First-principles data

HfRhAl<sub>2</sub> in No. 63 | r2SCAN | states at the Fermi level per eV per atom of its element (Hf 5d): 0.84 | states at the Fermi level per eV per atom of its element (Rh 4d): 0.35 | states at the Fermi level per eV per atom of its element (Al 3p): 0.24
Cu<sub>10</sub>Ge<sub>3</sub> in No. 173 | r2SCAN | states at the Fermi level per eV per atom of its element (Cu 3d): 0.081 | states at the Fermi level per eV per atom of its element (Ge 4s): 0.065 | states at the Fermi level per eV per atom of its element (Ge 4p): 0.35
ScZr<sub>8</sub> in No. 139 | r2SCAN | states at the Fermi level per eV per atom of its element (Sc 3d): 1.04 | states at the Fermi level per eV per atom of its element (Zr 4d): 1.30
Bi<sub>4</sub>Ta<sub>3</sub>O<sub>14</sub> in No. 15 | r2SCAN | states at the Fermi level per eV per atom of its element (Bi 6s): 0.26 | states at the Fermi level per eV per atom of its element (Bi 6p): 0.042 | states at the Fermi level per eV per atom of its element (Ta 5d): 0.063 | states at the Fermi level per eV per atom of its element (O 2p): 0.27
KCuPaS<sub>4</sub> in No. 11 | r2SCAN | states at the Fermi level per eV per atom of its element (Cu 3d): 0.10 | states at the Fermi level per eV per atom of its element (Pa 6d): 0.025 | states at the Fermi level per eV per atom of its element (Pa 5f): 0.22 | states at the Fermi level per eV per atom of its element (S 3p): 0.097
SrIn<sub>2</sub>Ge<sub>2</sub> in No. 164 | r2SCAN | states at the Fermi level per eV per atom of its element (Sr 4d): 0.024 | states at the Fermi level per eV per atom of its element (In 5s): 0.021 | states at the Fermi level per eV per atom of its element (In 5p): 0.024 | states at the Fermi level per eV per atom of its element (Ge 4s): 0.008 | states at the Fermi level per eV per atom of its element (Ge 4p): 0.11
BaMgAu<sub>2</sub>Ga in No. 119 | r2SCAN | states at the Fermi level per eV per atom of its element (Ba 5d): 0.61 | states at the Fermi level per eV per atom of its element (Au 5d): 0.080 | states at the Fermi level per eV per atom of its element (Ga 4s): 0.061 | states at the Fermi level per eV per atom of its element (Ga 4p): 0.85
Nb2Pt9Cu in P4/mmm | r2SCAN | states at the Fermi level per eV per atom of its element (Nb 4d): 0.29 | states at the Fermi level per eV per atom of its element (Pt 5d): 0.42 | states at the Fermi level per eV per atom of its element (Cu 3d): 0.28
La<sub>5</sub>YN<sub>5</sub> in No. 12 | r2SCAN | states at the Fermi level per eV per atom of its element (La 5d): 0.48 | states at the Fermi level per eV per atom of its element (La 4f): 0.055 | states at the Fermi level per eV per atom of its element (Y 4d): 0.24 | states at the Fermi level per eV per atom of its element (N 2p): 0.060
La<sub>6</sub>In<sub>5</sub>Sb in No. 71 | r2SCAN | states at the Fermi level per eV per atom of its element (La 5d): 0.79 | states at the Fermi level per eV per atom of its element (La 4f): 0.12 | states at the Fermi level per eV per atom of its element (In 5s): 0.047 | states at the Fermi level per eV per atom of its element (In 5p): 0.42 | states at the Fermi level per eV per atom of its element (Sb 5s): 0.054 | states at the Fermi level per eV per atom of its element (Sb 5p): 0.25
Li<sub>3</sub>Cd<sub>2</sub>RhO<sub>6</sub> in No. 12 | r2SCAN | states at the Fermi level per eV per atom of its element (Cd 4d): 0.019 | states at the Fermi level per eV per atom of its element (Rh 4d): 1.23 | states at the Fermi level per eV per atom of its element (O 2p): 0.19
TmNiGa in No. 62 | r2SCAN | states at the Fermi level per eV per atom of its element (Tm 5d): 0.53 | states at the Fermi level per eV per atom of its element (Ni 3d): 0.40 | states at the Fermi level per eV per atom of its element (Ga 4s): 0.034 | states at the Fermi level per eV per atom of its element (Ga 4p): 0.52
AgIn<sub>2</sub>GaSn in No. 129 | r2SCAN | states at the Fermi level per eV per atom of its element (Sn 5p): 0.38
Ti<sub>5</sub>Sn<sub>3</sub>S in No. 193 | r2SCAN | states at the Fermi level per eV per atom of its element (Ti 3d): 1.00 | states at the Fermi level per eV per atom of its element (Sn 5s): 0.004 | states at the Fermi level per eV per atom of its element (Sn 5p): 0.062 | states at the Fermi level per eV per atom of its element (S 3p): 0.067
MnPd2Au5 in Pbam | r2SCAN | states at the Fermi level per eV per atom of its element (Mn 3d): 0.14 | states at the Fermi level per eV per atom of its element (Pd 4d): 0.17 | states at the Fermi level per eV per atom of its element (Au 5d): 0.087
La<sub>2</sub>RhSn<sub>3</sub> in No. 8 | r2SCAN | states at the Fermi level per eV per atom of its element (La 5d): 0.98 | states at the Fermi level per eV per atom of its element (La 4f): 0.11 | states at the Fermi level per eV per atom of its element (Rh 4d): 0.56 | states at the Fermi level per eV per atom of its element (Sn 5s): 0.047 | states at the Fermi level per eV per atom of its element (Sn 5p): 0.46
Pd<sub>2</sub>Pt<sub>8</sub>Ga in No. 12 | r2SCAN | states at the Fermi level per eV per atom of its element (Pd 4d): 1.04 | states at the Fermi level per eV per atom of its element (Pt 5d): 1.12 | states at the Fermi level per eV per atom of its element (Ga 4s): 0.060 | states at the Fermi level per eV per atom of its element (Ga 4p): 0.12
Ca3Zn2Si3 in Cmcm | r2SCAN | states at the Fermi level per eV per atom of its element (Ca 3d): 0.39 | states at the Fermi level per eV per atom of its element (Zn 3d): 0.008 | states at the Fermi level per eV per atom of its element (Si 3p): 0.21
Sr4InGe3 in Pmm2 | r2SCAN | states at the Fermi level per eV per atom of its element (Sr 4d): 0.22 | states at the Fermi level per eV per atom of its element (In 5s): 0.009 | states at the Fermi level per eV per atom of its element (In 5p): 0.39 | states at the Fermi level per eV per atom of its element (Ge 4s): 0.015 | states at the Fermi level per eV per atom of its element (Ge 4p): 0.14
ScHfZr in No. 107 | r2SCAN | states at the Fermi level per eV per atom of its element (Sc 3d): 1.26 | states at the Fermi level per eV per atom of its element (Hf 5d): 1.19 | states at the Fermi level per eV per atom of its element (Zr 4d): 1.20
Sc<sub>2</sub>AsS in No. 166 | r2SCAN | states at the Fermi level per eV per atom of its element (Sc 3d): 0.64 | states at the Fermi level per eV per atom of its element (As 4s): 0.003 | states at the Fermi level per eV per atom of its element (As 4p): 0.074 | states at the Fermi level per eV per atom of its element (S 3p): 0.057
BaCu3Pd4O12 in Im-3 | r2SCAN+U | states at the Fermi level per eV per atom of its element (Ba 5d): 0.015 | states at the Fermi level per eV per atom of its element (Cu 3d): 0.19 | states at the Fermi level per eV per atom of its element (Pd 4d): 0.16 | states at the Fermi level per eV per atom of its element (O 2p): 0.19
LaMgZr<sub>2</sub> in No. 99 | r2SCAN | states at the Fermi level per eV per atom of its element (La 5d): 1.20 | states at the Fermi level per eV per atom of its element (La 4f): 0.20 | states at the Fermi level per eV per atom of its element (Zr 4d): 1.07
AuIr<sub>2</sub>Te<sub>4</sub> in No. 227 | r2SCAN+rVV10 | states at the Fermi level per eV per atom of its element (Au 5d): 0.20 | states at the Fermi level per eV per atom of its element (Ir 5d): 0.42 | states at the Fermi level per eV per atom of its element (Te 5s): 0.004 | states at the Fermi level per eV per atom of its element (Te 5p): 0.54
NiRh<sub>2</sub>Ir in No. 139 | r2SCAN | states at the Fermi level per eV per atom of its element (Ni 3d): 1.16 | states at the Fermi level per eV per atom of its element (Rh 4d): 0.94 | states at the Fermi level per eV per atom of its element (Ir 5d): 0.81
MnSb<sub>3</sub>(PO<sub>4</sub>)<sub>4</sub> in No. 6 | r2SCAN+U | states at the Fermi level per eV per atom of its element (Mn 3d): 0.75 | states at the Fermi level per eV per atom of its element (Sb 5s): 0.22 | states at the Fermi level per eV per atom of its element (Sb 5p): 0.030 | states at the Fermi level per eV per atom of its element (P 3p): 0.011 | states at the Fermi level per eV per atom of its element (O 2p): 0.11
Y<sub>6</sub>RhAl<sub>2</sub> in No. 189 | r2SCAN | states at the Fermi level per eV per atom of its element (Y 4d): 0.92 | states at the Fermi level per eV per atom of its element (Rh 4d): 0.33 | states at the Fermi level per eV per atom of its element (Al 3p): 0.69
Ti<sub>4</sub>CrMn<sub>5</sub> in No. 123 | r2SCAN | states at the Fermi level per eV per atom of its element (Ti 3d): 0.62 | states at the Fermi level per eV per atom of its element (Cr 3d): 0.46 | states at the Fermi level per eV per atom of its element (Mn 3d): 0.77
Hg2TeS in R3m | r2SCAN+rVV10 | states at the Fermi level per eV per atom of its element (Hg 5d): 0.007 | states at the Fermi level per eV per atom of its element (Te 5s): 0.00 | states at the Fermi level per eV per atom of its element (Te 5p): 0.13 | states at the Fermi level per eV per atom of its element (S 3p): 0.018
BiCuS in Pnma | r2SCAN | states at the Fermi level per eV per atom of its element (Bi 6s): 0.001 | states at the Fermi level per eV per atom of its element (Bi 6p): 0.035 | states at the Fermi level per eV per atom of its element (Cu 3d): 0.019 | states at the Fermi level per eV per atom of its element (S 3p): 0.029
Zr13Pt2 in P-1 | r2SCAN | states at the Fermi level per eV per atom of its element (Zr 4d): 0.93 | states at the Fermi level per eV per atom of its element (Pt 5d): 0.23
V5W5Mo2 in C2/m | r2SCAN | states at the Fermi level per eV per atom of its element (V 3d): 0.75 | states at the Fermi level per eV per atom of its element (W 5d): 0.31 | states at the Fermi level per eV per atom of its element (Mo 4d): 0.32